DFT results

Compound  Symmetry  Case  Functional  Remark  Result
LaPtAs  I41md  (110) surface, 5.9 Å film  WC  doubtful: it includes the strain energy of another functional's geometry  surface formation energy 1.1 J/m²
Sr-Zn compound SrZn  Pnma, No. 62  -  DFT (r2SCAN)  -  length of lattice vector a 8.839 Å; unit-cell edge length b 4.575 Å; lattice parameter c 6.220 Å; mass per unit volume 4.040 g cm⁻³; mean nearest-neighbour (NN) spacing 2.927 Å; shortest interatomic distance 2.571 Å